DFT results

Calculations on CdAl3Sb5 (space group No. 4) with r²SCAN+rVV10 yield a formation enthalpy of -0.16 eV per atom. With r²SCAN+rVV10, we obtain for HfSnMoTe6 (space group C2/m) a formation enthalpy of -0.38 eV per atom. Calculations on Cr2SiO4 (space group Fddd) with DFT-r2SCAN yield a formation enthalpy of -2.34 eV per atom. With r²SCAN+U, we obtain for MnMoBO4 (space group Pnma) a formation enthalpy of -2.22 eV per atom. With r²SCAN+rVV10, we obtain for ordered BiSbTe0.5Se2.5 (space group No. 11) a formation enthalpy of -0.31 eV per atom. Calculations on GaAlS3 (space group No. 62) with DFT-HSE06 yield a formation enthalpy of -1.01 eV per atom. Calculations on CrHfF6 (space group No. 139) with DFT-r2SCAN yield a formation enthalpy of -3.53 eV per atom. With r²SCAN+U, we obtain for SrTiO2 (space group No. 148) a formation enthalpy of -2.69 eV per atom.